crystal  symmetry  theory  E_f [eV atom⁻¹]
Ba5Bi3O  Fmmm  DFT-HSE06  -1.49